Calculated properties

Compound & System & Theory & Remark & Result \\
\hline
amorphous indium gallium zinc oxide with an atomic ratio of In:Ga:Zn = 10:1:1 & O atom (bonded to 3 In; 2.61 Å from the defect) at an O vacancy (charge 0; the missing O was bonded to 4 In; nearest metals In at 1.5 Å, In at 1.9 Å, In at 2.4 Å, In at 2.6 Å and In at 3.7 Å) & r2SCAN & not checked against measurements; a learned potential made the glass; includes a lasting rearrangement of the glass; with the core hole its sign may differ & O 1s BE shift (initial state only) vs. mean O BE of the defect-free film 0.30 eV; initial-state O 1s core-level binding energy shift relative to the same atom in the defect-free structure 0.42 eV \\
reaction Co(iPr-amd)2(g) + 2/3 Si3H8(g) → CoSi2(s) + 2 HiPr-amd(g) + 5/3 H2(g) & HiPr-amd: N,N'-diisopropylacetamidine, iPr-amd: N,N'-diisopropylacetamidinate & r2SCAN+rVV10//rev-vdW-DF2 & this method missed its lab check, putting depositions too far uphill & electronic energy change of the reaction, ΔE -3.12 eV; free energy change of the reaction at 200 °C, 1 bar of each gas -4.20 eV; free energy change of the reaction at 300 °C, 1 bar of each gas -4.44 eV; free energy change of the reaction at 400 °C, 1 bar of each gas -4.69 eV \\
the gas-phase abstraction Nb(N(CH3)2)5 + H → Nb(CH3NCH2)(N(CH3)2)4 + H2 & - & ωB97X-D3(BJ) & - & Hirshfeld charge q(Nb) in the first product 0.71 e; d(H–H) of the new bond in the second product 0.76 Å; MBO of the newly formed H–H bond in the second product 1.00 \\
amorphous Ga2O3 & O atom (bonded to 3 Ga; 2.38 Å from the defect) at an O vacancy (charge 0; the missing O was bonded to 4 Ga; nearest metals Ga at 1.2 Å, Ga at 1.7 Å, Ga at 2.2 Å, Ga at 2.5 Å and Ga at 3.5 Å) & LAK on r2SCAN geometries & such values missed their lab check; a learned potential made the glass; the sign means little, as η is near 1 & NQCC C_Q for ¹⁷O 5.15 MHz \\
gaseous WH2F & name: fluorodihydridotungsten & G0W0@ωB97X-D3(BJ)//ωB97X-D3(BJ) & not checked against measurements & negative of the energy of occupied level 7 relative to vacuum, counted from the highest, degenerate levels grouped 12.8 eV; negative of the energy of occupied level 8 relative to vacuum, counted from the highest, degenerate levels grouped 15.2 eV; negative of the energy of occupied level 9 relative to vacuum, counted from the highest, degenerate levels grouped 15.5 eV; negative of the energy of occupied level 10 relative to vacuum, counted from the highest, degenerate levels grouped 16.1 eV; negative of the energy of occupied level 11 relative to vacuum, counted from the highest, degenerate levels grouped 36.0 eV \\
hydroxylated monoclinic HfO2(-111), with 2.3 terminal OH and 2.3 bridging OH per nm² & reaction O-H* + GeCl4 → O-GeCl3* + HCl (first ligand exchange), 1.31 nm² cell & r2SCAN+rVV10 & other bonds change too & highest occupied orbital energy E$_{HOMO}$ of the reacted slab (vacuum level at zero, any gaseous product desorbed) -6.82 eV; position of the reacted slab's lowest empty electronic state relative to E$_{vac}$ after release of any product gas -3.28 eV; outward dipole moment change Δμ per cell after the reaction step, relative to the surface before it, excluding any gas-phase product 0.12 e Å \\
aqueous cleavage of the Si-Si bond of Si(OH)3-SiH2BH3⁻ (a cluster model of boron-doped silicon) by water & model with 3 extra explicit waters, reacting associatively in pure water & ωB97M-V/SMD//B3LYP-D4 & this method missed its lab check; the change with temperature is unreliable & ΔG‡ at 80 °C (maximum rise in G from the reactants or any prior minimum) 170.2 kJ/mol; log10 k (Eyring, per bond, k in s⁻¹, 80 °C, pure water) -12.3; ΔG‡ at 160 °C (maximum rise in G from the reactants or any prior minimum) 185.9 kJ/mol; log10 k (Eyring, per bond, k in s⁻¹, 160 °C, pure water) -9.5 \\
gaseous Co(CO)2(NO)(py) & name: dicarbonyl(nitrosyl)(pyridine)cobalt & ωB97M-V//ωB97X-D3(BJ) & spin-contaminated & Co 3d character of the excess-electron orbital in the fragmented anion 87 %; Co 4s character of the excess-electron orbital in the fragmented anion 11 %; root-mean-square radius of the orbital occupied by the excess electron in the dissociated anion 1.0 Å \\